DFT results

Within PBEsol+DMFT, VW3N5 [Cm, no. 8] is found to have a highest long-lived on-site d-electron moment in the paramagnetic (PM) phase of 0.524 μ_B, a max. d-shell μ_inst of 1.770 μ_B and a mass enhancement m*/m of 1.317. Within OFR2, TiLi [P4/nmm, no. 129] is found to have a N(E) within ~0.2 eV of E_F of 0.859 states/eV per atom and an avg. Fermi velocity v_F of 2.628 10⁵ m/s. V8Co [I4/mmm] was studied in optPBE-vdW, where its calculated energy band gap equals 0.0 eV. CrGaB2O6 [R-3, no. 148] (FM configuration) was studied in HSE06, where its max. atomic spin moment m_s equals 2.885 μ_B. ZnSc3AsTe4 [P1, no. 1] was studied in PBEsol (remark: doubtful), where its directionally averaged hole effective mass (harmonic mean) equals 2.158 m_e. Within PBEsol, In4AlN5 [Cm, no. 8] (-0.5% isotropic strain within the (001) plane) is found to have an atomic volume of 14 Å³ per atom. Al2TaC2 [C2/c, no. 15] was studied in HSE06, where its frequency of the lowest Γ-point optical mode (negative values denote imaginary frequencies) equals 98.81 cm^-1. Within HSE06, BeZnSi2As4 [C2, no. 5] is found to have a volumetric mass density of 4.425 g/cc, a nearest-neighbor distance averaged over all atoms of 2.319 angstrom, a unit-cell edge length a of 7.731 angstrom, a unit cell dimension b of 10.79 angstrom, a lattice parameter c of 12.24 angstrom and an interaxial angle β in the conventional cell of 108.4 degrees. Ca2MnI6 [P-31m] (at 0.5 GPa) was studied in LDA, where its calculated energy band gap equals 1.3 eV. Sc2Al3SiGe [P-1, no. 2] (P-1-type order, 0% pairs of dissimilar atoms) was studied in SevenNet-l3i5 (machine-learned potential), where its ΔE relative to the Cm configuration equals -2.226 meV per atom. WMoSi3C5 [R3m, no. 160] (-1.5% isotropic strain within the (0001) plane) was studied in r2SCAN, where its N(E) within ~0.2 eV of E_F equals 0.325 states/eV per atom, its energy difference ΔE with respect to the unstrained lattice equals 8.471 meV per atom and its direction-averaged in-plane stress σ_ip (positive for tension) equals -8.098 GPa. Within PBEsol, Cs2RhCl5 [P4/mmm, no. 123] is found to have a calculated energy band gap of 0.0 eV. Sb3P5O14 [P-1, no. 2] was studied in HSE06, where its calculated energy band gap equals 3.8 eV. Pd2Au2Sn [P3m1, no. 156] was studied in MACE-MPA-0 (machine-learned potential) (remark: without LO-TO splitting), where its highest Γ-point phonon frequency equals 169 cm^-1. InAl3N2P2 [P3m1, no. 156] was studied in PET-OMat-S (machine-learned potential), where its frequency of the lowest Γ-point optical mode (negative values denote imaginary frequencies) equals 59.59 cm^-1. Within PBEsol, NaBaCoH6 [F-43m, no. 216] (remark: without LO-TO splitting) is found to have a highest Γ-point phonon frequency of 1833 cm^-1.